{"compound": "In3P2As", "space_group": "P3m1", "system": "(11-20) surface, 6.3 Å film", "method": "r2SCAN", "electron affinity [eV]": 4.5}
{"compound": "B2NP(11-20) surface", "space_group": "R3m, #160", "system": "t_film = 8.7 Å", "method": "HSE06", "electron affinity [eV]": 4.1}
{"compound": "tellurium-I(0001) surface", "system": "t_film = 5.9 Å", "experimental value": "Te (P3121): electron affinity 4.6 eV", "method": "HSE06+D3(BJ)", "electron affinity [eV]": 4.7}
{"compound": "BiSbSeTe2", "space_group": "R3m", "system": "sheet, 3 layers", "method": "HSE06@PBE", "remark": "doubtful", "electron affinity [eV]": 4.5}
{"compound": "Ta2MoO8", "system": "sheet", "method": "r2SCAN+D3(BJ)", "remark": "doubtful", "electron affinity [eV]": 7.0}
{"compound": "Rb2NiF6", "space_group": "Fm-3m", "system": "(110) surface, 8.9 Å film", "method": "PBEsol", "electron affinity [eV]": 6.3}
{"compound": "alpha-quartz silicon dioxide(0001) surface", "space_group": "P3221, #154", "system": "t_film = 12.7 Å", "experimental value": "SiO2 (amorphous): electron affinity 0.9 eV (298 K)", "method": "HSE06@PBE", "electron affinity [eV]": 4.0}
{"compound": "Zr3Se2S4", "system": "two-dimensional (2D) nanosheet", "method": "MS2", "electron affinity [eV]": 5.2}